Calculated properties

gas-phase dissociation Pt(CO)2(CNMe) → Pt(CO)2 + CNMe, CNMe: methyl isocyanide by ωB97M-V//ωB97X-D3(BJ) (remark: not checked against measurements) -> bond cleavage energy at 0 K 1.13 eV
the gas-phase dissociation CHF2CHF2 → CHF2CHF + F, parent molecule: 1,1,2,2-tetrafluoroethane by ωB97M-V//ωB97X-D3(BJ) (remark: not checked against measurements) -> bond cleavage energy at 0 K 5.09 eV
splitting of a free PS2 molecule into neutral PS and S fragments by r2SCAN-D4//ωB97X-D3(BJ) (remark: not checked against measurements) -> bond cleavage energy at 0 K 3.52 eV
splitting of a free TeO2F2 molecule into neutral TeOF2 and O fragments by ωB97M-V//ωB97X-D3(BJ) (remark: not checked against measurements) -> bond cleavage energy at 0 K 1.72 eV
gas-phase dissociation Ni(MeCp)(allyl) → Ni(MeCp) + allyl by ωB97M-V//ωB97X-D3(BJ) (remark: not checked against measurements) -> bond cleavage energy at 0 K 2.91 eV
the gas-phase dissociation CrOF → CrO + F by r2SCAN-D4//ωB97X-D3(BJ) (remark: not checked against measurements) -> bond cleavage energy at 0 K 5.67 eV
unimolecular gas-phase decomposition of SiCl2(NCO) to SiCl2 + NCO by CCSD(T)//ωB97X-D3(BJ) (remark: not checked against measurements) -> bond cleavage energy at 0 K 3.13 eV
the gas-phase dissociation Rh(MeCp)(CO)2 → Rh(CO)2 + MeCp by ωB97M-V//ωB97X-D3(BJ) (remark: not checked against measurements) -> bond cleavage energy at 0 K 3.69 eV